Simulation summary

1. the reaction MoH2Cp2* + O* → MoH2(Cp)* + cyclo[CH(O)CHCHCHCH]* on Mo(110): optB88-vdW//rev-vdW-DF2 (remark: the same calculation in rev-vdW-DF2 missed its lab check; an adsorbate's ring lies on the surface, and has nearly left its metal) activation barrier from the separately adsorbed reactants 2.54 eV
2. the reaction Ir(CH2CHCHCH2)(Cp)* + O* → Ir(cyclo[CCHCHCHCH])(CH2CHCHCH2)* + OH* on Ir(211) precovered with 7.7 O per nm², 1.82 nm² cell: r2SCAN+rVV10//rev-vdW-DF2 (remark: the same calculation in rev-vdW-DF2 missed its lab check on clean surfaces' barriers) activation barrier from the separately adsorbed reactants 0.80 eV
3. reaction CHCCHCHCC* + O* → CCCHCHCC* + OH* on the Rh(100) surface: RPBE//rev-vdW-DF2 activation barrier from the separately adsorbed reactants 1.29 eV